Within RPBE, the (11-20) surface of Zn3SeTe2 (space group P3m1) (4.2 Å film) (remark: doubtful: it includes the strain energy of another functional's geometry) is found to have a specific surface energy of 0.1 J m-2.
Within DFT-PBEsol, monoclinic ScCu2AlO4 (space group C2/m) is found to have a theoretical direct band gap of 2.042 eV.